Calculated properties

* NaMn2GaO4 in Pmn21: DFT-r2SCAN minimum matching area on Ni(001) within 2% lattice mismatch 121 Å², ε_misfit on Ni(001) (best simple lattice match) 13.9 %